Computed values

CsPb2Cl5 in Immm, neutral Cs vacancy, 32-atom cell by r²SCAN → mean outward shift of the defect site's first shell of neighbours 0.103 Å, largest shift of a host atom 0.127 Å
Hf4ZrC4N in R3m, neutral hafnium-on-zirconium antisite, 40-atom supercell by r²SCAN → mean outward shift of the defect site's first shell of neighbours -0.018 Å, largest shift of a host atom 0.021 Å
La5Ga2Sn in I4/mcm, neutral tin-on-lanthanum antisite (6-fold site), 32-atom supercell by r²SCAN → mean outward shift of the defect site's first shell of neighbours 0.075 Å, largest shift of a host atom 0.741 Å
Zn7S4Se3 in Cm, neutral missing selenium atom (site 2 of 3), 28-atom supercell by HSE06 → mean outward shift of the defect site's first shell of neighbours -0.252 Å, largest shift of a host atom 0.580 Å
Ge11Si in Pm, neutral missing silicon atom, 48-atom supercell by r²SCAN → mean outward shift of the defect site's first shell of neighbours -0.234 Å, largest shift of a host atom 0.259 Å
CdHgC4N4S4 in P1, neutral N vacancy, 28-atom cell by r²SCAN → mean outward shift of the defect site's first shell of neighbours -0.750 Å, largest shift of a host atom 0.852 Å
Y3Rh2AuZn3 in P31m, neutral missing zinc atom, 27-atom supercell by r²SCAN → mean outward shift of the defect site's first shell of neighbours 0.007 Å, largest shift of a host atom 0.148 Å
HfSnTe4 in Cmc2_1, neutral missing tin atom, 36-atom supercell by r2SCAN+D3(BJ) → mean outward shift of the defect site's first shell of neighbours -0.073 Å, largest shift of a host atom 0.234 Å
Ag2HgSe2 in C2/m, neutral Se vacancy, 35-atom cell by r²SCAN → mean outward shift of the defect site's first shell of neighbours -0.414 Å, largest shift of a host atom 0.702 Å
MgInBi in F-43m, neutral missing indium atom, 24-atom supercell by r²SCAN → mean outward shift of the defect site's first shell of neighbours -0.278 Å, largest shift of a host atom 0.278 Å
SrInP in P3m1, neutral missing strontium atom, 27-atom supercell by r²SCAN → mean outward shift of the defect site's first shell of neighbours 0.062 Å, largest shift of a host atom 0.097 Å
LaMnNP in P4/nmm, neutral P vacancy, 32-atom cell by PBEsol → mean outward shift of the defect site's first shell of neighbours 0.132 Å, largest shift of a host atom 0.132 Å
Nb2WSe2Te4 in P3m1, neutral missing niobium atom (site 1 of 2), 36-atom supercell by r2SCAN+rVV10 → mean outward shift of the defect site's first shell of neighbours 0.013 Å, largest shift of a host atom 0.104 Å
La2Al2Ge in Cmcm, neutral missing aluminum atom (next to 1 Al and 2 Ge), 30-atom supercell by r²SCAN → mean outward shift of the defect site's first shell of neighbours 0.059 Å, largest shift of a host atom 0.178 Å
Cs2NaMnH6 in P-3m1, neutral missing sodium atom, 60-atom supercell by r²SCAN → mean outward shift of the defect site's first shell of neighbours 0.040 Å, largest shift of a host atom 0.143 Å
MoIr2Co in Cmcm, neutral Co-on-Ir antisite, 32-atom cell by r²SCAN → mean outward shift of the defect site's first shell of neighbours -0.025 Å, largest shift of a host atom 0.043 Å
MgIrPtZn in F-43m, neutral magnesium-on-iridium antisite, 32-atom supercell by r²SCAN → mean outward shift of the defect site's first shell of neighbours 0.084 Å, largest shift of a host atom 0.094 Å
Y3Sc2InN6 in P-3m1, neutral N vacancy (next to 3 Sc and 3 Y), 48-atom cell by r²SCAN → mean outward shift of the defect site's first shell of neighbours 0.081 Å, largest shift of a host atom 0.100 Å
Ba3Sc2Cu2O5S2 in I4/mmm, neutral scandium-on-copper antisite, 28-atom supercell by r²SCAN → mean outward shift of the defect site's first shell of neighbours 0.072 Å, largest shift of a host atom 0.074 Å
CaAl2Si2 in P63/mmc, neutral Ca vacancy, 30-atom cell by r²SCAN → mean outward shift of the defect site's first shell of neighbours -0.036 Å, largest shift of a host atom 0.057 Å
HfZrMnFe in F-43m, neutral zirconium-on-iron antisite, 32-atom supercell by PBEsol → mean outward shift of the defect site's first shell of neighbours 0.114 Å, largest shift of a host atom 0.119 Å
AgCuIn2Se2Te2 in C2, neutral indium-on-tellurium antisite, 32-atom supercell by r²SCAN → mean outward shift of the defect site's first shell of neighbours -0.066 Å, largest shift of a host atom 0.730 Å
CuGa2Te4 in I-42m, neutral missing copper atom, 35-atom supercell by r²SCAN → mean outward shift of the defect site's first shell of neighbours -0.443 Å, largest shift of a host atom 0.727 Å
Sr2LaRh4Sb3 in P-4m2, neutral missing antimony atom (4-fold site), 30-atom supercell by r²SCAN → mean outward shift of the defect site's first shell of neighbours 0.314 Å, largest shift of a host atom 0.337 Å